Within PBE, tetragonal Sc4InN5 [I4/mmm] (under biaxial strain of +1.5% in the (001) plane, other dimensions fixed) (remark: doubtful: the gap is so narrow that the bands may be inverted) is found to have a hole mass (harmonic mean over directions) of 0.361 m_e.

trigonal HfTaMoC3 [P-3m1] (at 15 gigapascals) was studied in r2SCAN, where its lattice constant a equals 3.131 Å, its lattice constant c equals 15.26 Å, its density equals 12.60 g/cm³, its mean distance to the nearest neighbour equals 2.193 Å, its shortest distance from C to its first shell of neighbours equals 2.148 Å and its longest distance from C to its first shell of neighbours equals 2.273 Å.

Within PBE, trigonal V2SeTe3 [P-3m1] (in the W2SeTe3 lattice) is found to have a magnetic moment of 0.30 μB per atom.

tetragonal Ta2NbMo2C5 [I4/mmm] (under biaxial strain of -2% in the (001) plane) was studied in PBE, where its lattice constant a equals 3.070 Å, its lattice constant c equals 22.45 Å, its density equals 11.09 g/cm³, its mean distance to the nearest neighbour equals 2.172 Å, its shortest distance from Mo to its first shell of neighbours equals 2.171 Å and its longest distance from Mo to its first shell of neighbours equals 2.263 Å.